When the reaction Ru(Me-amd)2(CO)2(g) → Ru(s) + 1/2 C2H4(g) + 4 HCN(g) + 2 CO(g) + 3 CH4(g) (Me-amd: N,N'-dimethylacetamidinate) is calculated with CCSD(T) with measured sublimation enthalpies, the change in enthalpy on reaction, ΔH, at 298 K is 3.77 eV.